Simulation summary

At the r2SCAN+U level, Li7W5O16 (P1) shows a theoretical direct band gap of 1.70 eV and a theoretical band-gap energy (incl. SOC) of 1.65 eV. At the r2SCAN+rVV10 level, CaSn4Te5 (R-3m) shows a shear modulus of 29 GPa and an E of 72 GPa. At the r²SCAN level, Zn2GeSiP4 (I-4) shows a LTC in the direction of easiest heat flow at room temperature from the phonon Boltzmann equation at the r2SCAN level of 31.05 W/m-K. At the r²SCAN level, Sc2CoGe2 (P4/mbm) shows a theoretical E_gap of 0.0 eV. According to r2SCAN+rVV10, ThHf2N4 (Cmcm) has a net magnetic moment μ of 0.0 Bohr magnetons per atom. According to r2SCAN+U, scheelite-type BaMoO4 (I41/a) has an electronic dielectric constant of 3.38, a min. optical phonon freq. of 77 cm-1, a maximum zone-center phonon frequency with LO-TO splitting of 913 cm-1 and a width of the negative-permittivity region between 770 and 1250 cm⁻¹ of 86.4 cm-1. At the r2SCAN+rVV10 level, the (103) Cd4TeS3 surface (I-42m) shows an E_surf of 0.7 J/m². According to r²SCAN, Cd4ZnS5 (Cmc21) has a static εr of 9. At the r2SCAN+rVV10 level, Mg3In2Se6 (R3) shows a density of 4.23 g cm⁻³, an E_hull (compound itself excluded from the hull) of 39 meV/atom and an E_coh of 3.53 eV/atom. According to r²SCAN, Ru3Si (P4/mmm) has a shear modulus of 183 GPa and an E of 458 GPa. At the the Boltzmann equation for a metal (r2SCAN, scaled by Ziman's formula, with PBEsol's spin-orbit correction) level, MgHg (Pm-3m) shows a phonon contribution to the resistivity at 77 K from Ziman's formula with the r2SCAN functional and any spin-orbit coupling (SOC) correction of 2.23 μΩ-cm. At the HSE06 level, Ca3MoO6 (R-3) shows a theoretical direct band gap of 4.11 eV, a theoretical band-gap energy (incl. SOC) of 4.10 eV, a density of 3.76 g cm⁻³ and an E_hull (compound itself excluded from the hull) of -6 meV/atom. According to r2SCANh, Ag3Cu3P2S8 (P1) (remark: without LO-TO splitting) has a highest optical phonon frequency at Γ of 534 cm-1. According to HSE06+D3, Bi2Sn2Te5 (P-3m1) has a formation energy from the elements of -0.3 eV/atom. According to HSE06, Ni2FeSbO6 (R3) has a formation energy from the elements of -1.5 eV/atom. According to r²SCAN, Hf2SnC MAX phase (P63/mmc) has a bulk modulus of 148 GPa. As measured, it has a bulk modulus of 169 GPa (MAX phase). At the HSE06 level, Ba2Hf7O16 (R-3) shows a theoretical E_gap of 5.7 eV. At the r²SCAN level, Y2PtGe (Amm2) shows a density of 8.16 g cm⁻³, an E_hull (compound itself excluded from the hull) of 15 meV/atom, an E_coh of 5.63 eV/atom and a N(EF) of 0.41 per eV per atom. At the r²SCAN level, RhSi2 (Fm-3m) shows a shear modulus of 22 GPa and an E of 63 GPa. At the r2SCAN with independent particles and HSE06's gap level, BABF (P-62c) shows an Abbe number of 82.8, a polarization-dependent absorption edge shift of 0.06 eV, an ion-clamped dielectric constant within the independent-particle approximation (IPA) of 2.61, a maximum theoretical power conversion efficiency (PCE) of a solar absorber layer 500 nm thick of 0.0 % and an abs. coeff. (589 nm) of 0.00 per μm. At the r²SCAN level, Sr2Ga3Si (P-6m2) shows a density of 4.61 g cm⁻³, an E_hull (compound itself excluded from the hull) of 33 meV/atom, an E_coh of 3.37 eV/atom and a N(EF) of 0.36 per eV per atom. According to r2SCAN, with independent particles, Sr2NiIr2 (Immm) has a 193 nm k value of the film of 1.58, a film refractive index at 193 nm of 1.18 and a thickness for OD 3 at 193 nm of 71 nm. At the r²SCAN level, the (102) surface of Pd4InGe (Pmc21) shows an E_surf of 1.2 J/m². At the r²SCAN level, MoSi2-type Hf2Cu (I4/mmm) shows a bulk modulus of 126 GPa.